DFT results

Within TM, AuAgTa₃ [Fmm2, no. 42] (I4mm order) is found to have a density of states within about 0.4 eV of the Fermi level of 0.591 states/eV per atom.